Computed values

| Formula | Case | Method | Remark | Result |
|---|---|---|---|---|
| a-SiO2 (4.1 OH/nm²) | reaction O-H* + SiH3Cl → O-SiH3* + HCl, 1.45 nm² surface unit cell, gas-phase pressure of 10 Pa | transition-state theory on r2SCAN+rVV10 | this method missed its lab check on sticking probabilities; one patch of a glass that a learned potential made; the adsorbed and transition states count from slightly different forms of the surface; the reference surface relaxed to a lower form; the slab has a lower form | log10 of the net rate per site in s⁻¹, ignoring competing reactions (150 °C) -5.6; log10 of the net rate per site in s⁻¹, ignoring competing reactions (250 °C) -4.5; log10 of the net rate per site in s⁻¹, ignoring competing reactions (350 °C) -3.7; log10 of the net rate per site in s⁻¹, ignoring competing reactions (450 °C) -3.1 |
| clean TiN(100) | reaction [C6H6N]* + Mo(C6H6)2 → [C6H6N]Mo(C6H6)* + C6H6 at a full inhibitor layer of aniline (bound by aniline → C6H6N* + ½ H2; 4.5 per nm²), less one molecule per cell,, 1.78 nm² surface unit cell, gas-phase pressure of 10 Pa | transition-state theory on r2SCAN+rVV10 | not checked against measurements; a structure isn't fully relaxed; an unconfirmed saddle; other bonds change too; with estimated vibrations | log10 of the net rate per site in s⁻¹, ignoring competing reactions (150 °C) -14.2; log10 of the net rate per site in s⁻¹, ignoring competing reactions (250 °C) -11.5; log10 of the net rate per site in s⁻¹, ignoring competing reactions (350 °C) -9.6 |
| bare Ru(0001) slab | reaction Hf(MeCp)2Me(OMe) → C14H19HfO* + H* (by C-H scission; Hf(MeCp)2Me(OMe) = methoxo(methyl)bis(methylcyclopentadienyl)hafnium) at a full inhibitor layer of aniline (bound by aniline → C6H6N* + ½ H2; 1.9 per nm²), 1.57 nm² surface unit cell, gas-phase pressure of 10 Pa | transition-state theory on r2SCAN+rVV10 | not checked against measurements; assumes that the H is carried off; with estimated vibrations | log10 of the net rate per site in s⁻¹, ignoring competing reactions (150 °C) 3.9; log10 of the net rate per site in s⁻¹, ignoring competing reactions (250 °C) 2.6; log10 of the net rate per site in s⁻¹, ignoring competing reactions (350 °C) 1.5 |
| (0001)-oriented β-Si3N4 surface exposing 6.0 Si-H sites/nm² and 6.0 NH sites/nm² | reaction Si-H* + HfCl4 → Si-HfCl3* + HCl, 1.50 nm² surface unit cell, gas-phase pressure of 10 Pa | transition-state theory on HSE06-D3(BJ)//r2SCAN+rVV10 | r2SCAN+rVV10 missed its lab check on sticking probabilities; with estimated vibrations | log10 of the net rate per site in s⁻¹, ignoring competing reactions (150 °C) -17.7; log10 of the net rate per site in s⁻¹, ignoring competing reactions (250 °C) -14.6; log10 of the net rate per site in s⁻¹, ignoring competing reactions (350 °C) -12.4; log10 of the net rate per site in s⁻¹, ignoring competing reactions (450 °C) -10.8 |
| bare W(110) slab | reaction [C2H3O2]* + MoCl5 → Cl* + [C2H3O2]MoCl4* at a full inhibitor layer of acetic acid (bound by AcOH → C2H3O2* + ½ H2; 7.4 per nm²), less one molecule per cell,, 1.48 nm² surface unit cell, gas-phase pressure of 10 Pa | transition-state theory on r2SCAN+rVV10 | not checked against measurements; an upper limit; each molecule is taken to wait as the bound ion; from a constrained structure, not a true saddle; the adsorbed precursor is ionized, so this holds only at about one per cell; the final products' energy is unknown; the true top may be higher; with estimated vibrations | log10 of the net rate per site in s⁻¹, ignoring competing reactions (250 °C) -16.5; log10 of the net rate per site in s⁻¹, ignoring competing reactions (400 °C) -10.3; log10 of the net rate per site in s⁻¹, ignoring competing reactions (550 °C) -7.4 |
| amorphous HfO2 with 6.7 OH per nm² | reaction HfCl4 → HfCl3* + Cl*, 1.19 nm² cell, gas at 10 Pa | transition-state theory on optB88-vdW//r2SCAN+rVV10 | r2SCAN+rVV10 missed its lab check on sticking probabilities; one patch of a glass that a learned potential made; the product can fall back, so it assumes a further step that takes 1 s | log10 of the net rate per site in s⁻¹, ignoring competing reactions (150 °C) -2.7; log10 of the net rate per site in s⁻¹, ignoring competing reactions (250 °C) -2.2; log10 of the net rate per site in s⁻¹, ignoring competing reactions (350 °C) -1.8; log10 of the net rate per site in s⁻¹, ignoring competing reactions (450 °C) -1.5 |
| bare Co(0001) | reaction HfCp(OMe)3 → Hf(OMe)3* + C5H5* (HfCp(OMe)3 = (cyclopentadienyl)trimethoxohafnium), 0.84 nm² cell, gas at 10 Pa | transition-state theory on rev-vdW-DF2//r2SCAN+rVV10 | this method missed its lab check on sticking probabilities; crowded by its periodic images; the product can fall back, so it assumes a further step that takes 1 s; the saddle covers only part of the step; the saddle may be that of another motion; with estimated vibrations | log10 of the net rate per site in s⁻¹, ignoring competing reactions (150 °C) 4.1; log10 of the net rate per site in s⁻¹, ignoring competing reactions (250 °C) 3.8; log10 of the net rate per site in s⁻¹, ignoring competing reactions (350 °C) 1.7; log10 of the net rate per site in s⁻¹, ignoring competing reactions (450 °C) -0.9 |
| bare Cu(111) | reaction [C5H7N2]* + Ru(tmm)(CO)3 → [C5H7N2]Ru(tmm)(CO)2* + CO (Ru(tmm)(CO)3 = tricarbonyl(trimethylenemethane)ruthenium) at a full inhibitor layer of 1,3-dimethylimidazol-2-ylidene (bound by IMe → C5H7N2* + ½ H2; 3.4 per nm²), less one molecule per cell,, 1.48 nm² cell, gas at 10 Pa | transition-state theory on optB88-vdW//r2SCAN+rVV10 | not checked against measurements; from a constrained structure, not a true saddle; the final products' energy is unknown; with estimated vibrations | log10 of the net rate per site in s⁻¹, ignoring competing reactions (150 °C) -32.2; log10 of the net rate per site in s⁻¹, ignoring competing reactions (250 °C) -26.2; log10 of the net rate per site in s⁻¹, ignoring competing reactions (350 °C) -22.1 |
| a-Al2O3 (7.2 OH/nm²) | reaction Mo(cht)(CO)3 → Mo(cht)(CO)2* + CO (Mo(cht)(CO)3 = tricarbonyl(cycloheptatriene)molybdenum) at a full inhibitor layer of aniline (bound by aniline + OH* → C6H6N* + H2O; 4.5 per nm²), less one molecule per cell,, 1.11 nm² surface unit cell, gas-phase pressure of 10 Pa | transition-state theory on ωB97M-V//r2SCAN+rVV10 | not checked against measurements; from a constrained structure, not a true saddle; one patch of a glass that a learned potential made; the final products' energy is unknown; the slab has a lower form; with estimated vibrations | log10 of the net rate per site in s⁻¹, ignoring competing reactions (150 °C) -47.9; log10 of the net rate per site in s⁻¹, ignoring competing reactions (250 °C) -39.2; log10 of the net rate per site in s⁻¹, ignoring competing reactions (350 °C) -33.2 |
| bare Ir(111) slab | reaction HfCl4 → HfCl3* + Cl*, 1.02 nm² surface unit cell, gas-phase pressure of 10 Pa | transition-state theory on r2SCAN+rVV10 | this method missed its lab check on sticking probabilities; the product can fall back, so it assumes a further step that takes 1 s | log10 of the net rate per site in s⁻¹, ignoring competing reactions (150 °C) -3.9; log10 of the net rate per site in s⁻¹, ignoring competing reactions (250 °C) -3.0; log10 of the net rate per site in s⁻¹, ignoring competing reactions (350 °C) -2.4; log10 of the net rate per site in s⁻¹, ignoring competing reactions (450 °C) -1.9 |